crystal  symmetry  system  functional  remark  result
a-InGaZnO (In:Ga:Zn = 3:2:1)  -  In atom (bonded to 5 O; to 6 O without the defect; 2.28 Å from the defect) at an O vacancy (charge 0; the missing O was bonded to 3 In and 1 Ga; nearest metals Ga at 1.4 Å, In at 1.8 Å, In at 2.3 Å, In at 2.9 Å and Ga at 3.7 Å)  r²SCAN  such values missed their lab check, which had only other elements; a learned potential made the glass; the structure isn't a minimum in HSE06  ¹¹⁵In C_Q -212 MHz; EFG tensor asymmetry 0.46
gaseous Pt(OAc)⁻  -  singlet, rearranged, anion of: (acetato)platinum  r²SCAN-D4//ωB97X-D3(BJ)  -  electronic energy of the triplet state with respect to the singlet state 0.34 eV
decomposition of surface-bound AlH(CH3)F to surface-bound AlHF and CH3 on aluminum-terminated Al3Ta(110)  -  -  RPBE//rev-vdW-DF2  this method puts whole depositions too far uphill  ΔE_r (each adsorbed species calculated separately) 0.75 eV
Si40O40N18C10H14 model of amorphous SiOCN with 11 at.% hydrogen  -  one CH4 molecule, most stable site in a single supercell, center 2.76 Å from the nearest unperturbed host atom, shortest guest–host distance d(H–H) = 2.24 Å, static  r²SCAN+rVV10  the glass is a bond-switching model  maximum guest harmonic frequency in the frozen-host approximation 3130 cm⁻¹; 2nd highest harmonic vibrational wavenumber of the guest in the rigid glass 3120 cm⁻¹; 3rd highest harmonic frequency of the guest (host atoms fixed) 3110 cm⁻¹; 4th highest guest harmonic frequency in the frozen-host approximation 3000 cm⁻¹; 5th highest guest harmonic frequency in the frozen-host approximation 1550 cm⁻¹; 6th highest guest harmonic frequency in the frozen-host approximation 1540 cm⁻¹
a free-standing (011) film of 4 cation layers cut from polar orthorhombic (Pca21) ZrO2  -  polar axis c, with 3 H2O taken up on each face and 1 × (H⁺ taken off on the positive face and H⁺ added on the negative face) per 38 Å² cell  r²SCAN+rVV10  not checked against measurements; some molecules are loosely bound and turn easily; sensitive to the arrangement of H; the k-mesh can miss a band edge  electron affinity E_vac − E_C (bulk E_C, surface with positive bound polarization charge) 2.41 eV; EA (bulk band edge, negative polar face) 2.38 eV
N2(a) → 2 N(a) over Mo(110) predosed with Si to 16.9 atoms/nm²  -  surface cell area 1.12 nm²  harmonic transition-state theory on RPBE//rev-vdW-DF2  the barrier may be too high, as the path starts above the reactants' lowest state; a lower path, on which other bonds change too, may exist  base-10 logarithm of the forward reaction rate constant in s⁻¹ at 200 °C -12.1; base-10 logarithm of the forward reaction rate constant in s⁻¹ at 300 °C -8.5; base-10 logarithm of the forward reaction rate constant in s⁻¹ at 400 °C -5.9; log10 k_b (s⁻¹ per site, unit coverages) at 300 °C -11.8; common logarithm of the reaction probability per molecule striking the surface from the gas at 300 °C -22.2
breaking of the Si-N bond in a cluster model of SiCN, Si(NH2)3-NHSi(CH3)3, on reaction with H3PO4 in the aqueous phase  -  plus 3 explicit H2O, etchant conc. 1 M, proceeding associatively  ωB97M-V/SMD//B3LYP-D4  this method missed its lab check  E_elec(RC) rel. to isolated reactants -90.8 kJ mol⁻¹; ΔE_elec of TS1 (Si-O formation) vs. separated reactants -83.5 kJ mol⁻¹; E_el(INT1, adduct) − E_el(separated reactants) -89.3 kJ mol⁻¹; electronic energy of TS2 (2 H transfers) relative to the separated reactants -89.0 kJ mol⁻¹; relative electronic energy of the second intermediate (adduct, separated reactants set to zero) -138.5 kJ mol⁻¹; electronic energy of the hydrogen-transfer transition state (TS3) referenced to the infinitely separated reactants -129.7 kJ mol⁻¹
3C-silicon carbide  F-43m  Fe on the Si site (Fe(Si)), q = -1, 5 unpaired spins, without phonon-carrier scattering  HSE06 (partly with r²SCAN force constants) + T-matrix and Boltzmann transport  the same calculation in r2SCAN missed its lab check on dopants that give free carriers; the defect's scattering is probably a little low; leaves out scattering by the defect's spin or reorientation; may not be converged in the phonon mesh  threshold defect concentration (10% decrease in lattice thermal conductivity κ_lat, 300 K) 4.6e+18 per cm³; threshold defect concentration (50% decrease in lattice thermal conductivity κ_lat, 300 K) 1e+20 per cm³
CO on amorphous SiO2 with 2.1 trimethylsiloxy (OSiMe3) and 2.1 OH groups per nm²  -  adsorbed as the whole molecule, 0.69 per square nanometre  r²SCAN+rVV10  one small patch, and a learned potential made the glass; the surface is metastable, as it has a lower form; at best metastable, as a reacted form is lower in r2SCAN+rVV10  d_min(C_ads···O_surf), nonbonded 2.91 Å; largest change in C-O bond length on adsorption 0.002 Å
bare Rh(111)  -  N atom (bonded to 2 C and Ta; one of 2 alike) of intact adsorbed Ta(NMe2)5, coverage 1.01 per nm²  r²SCAN+rVV10  at best metastable, as a reacted form is lower  N–C bond length 1.45 Å; N–Ta bond length 2.07 Å; vertical offset Δz from the highest non-H atom of the pre-adsorption surface 4.5 Å
CHCO(ads) on Ir(211)  -  -  optB88-vdW//rev-vdW-DF2  the same calculation in rev-vdW-DF2 missed its lab check  formation energy w.r.t. CH4(g) + H2O(g) + H2(g) 1.96 eV
otherwise bare Si(001)-(2×1) with one Sn atom immediately beneath the site  -  reaction Cl* + H* → HCl(g) (recombinative desorption) at the two atoms of one dimer (Si-Cl and Si-H), 2.36 nm² surface cell  HSE06-D3(BJ)//r²SCAN+rVV10  not checked against measurements  ΔE_rxn (separated products) 2.79 eV; ΔE_r to the adsorbed product state, prior to desorption 2.48 eV; energy needed to release the adsorbed product into the gas phase 0.31 eV
interstitial H in amorphous In-Zn oxide (In:Zn = 1:1)  -  charge -1, as a hydroxyl whose O is bonded to In at 2.12 Å, In at 2.18 Å, with the next O 1.62 Å from H  r²SCAN  a learned potential made the glass; this method's wavenumbers just missed their lab check  ν_O-H (harmonic) 2888 cm⁻¹; d_O-H 1.007 Å; net charge on H by Bader partitioning 0.62 e
amorphous In-Zn-O with In:Zn = 1:3  -  O atom (bonded to 1 In and 3 Zn; 3.94 Å from the defect) at an O vacancy holding two H (charge +2; as one H on metal and a hydroxyl; the missing O was bonded to 2 In and 2 Zn; nearest metals Zn at 1.8 Å, Zn at 2.3 Å, In at 2.5 Å, In at 2.6 Å and Zn at 2.8 Å)  r²SCAN  not checked against measurements; a learned potential made the glass; without the cell's charged background, about 0.2 eV higher per unit of positive charge; with the core hole its sign may differ  initial-state chemical shift of the O 1s binding energy from its mean in the defect-free film -0.09 eV; initial-state ΔBE(O 1s) vs. the same atom without the defect 0.13 eV
amorphous In-Zn oxide (In:Zn = 1:2)  -  O atom (bonded to 1 In and 3 Zn; 3.47 Å from the defect) at interstitial H (charge +1; as a hydroxyl; nearest metals Zn at 2.4 Å, Zn at 2.6 Å, Zn at 2.6 Å, Zn at 2.6 Å and Zn at 2.7 Å)  LAK on r²SCAN geometries  such values missed their lab check; a learned potential made the glass; the structure isn't a minimum in HSE06  ¹⁷O quadrupolar coupling constant C_Q -1.17 MHz
gaseous Zr(vinyl)(OMe)3  -  name: trimethoxo(vinyl)zirconium  ωB97M-V without VV10//ωB97X-D3(BJ)  -  magnitude of the dipole moment 2.04 D